Crystal, Symmetry, Functional, Volume [Å³/atom]
cubic Ca4Rh3H12, Im-3m, r²SCAN, 10
cubic CsCuMoO4, F-43m, HSE06, 23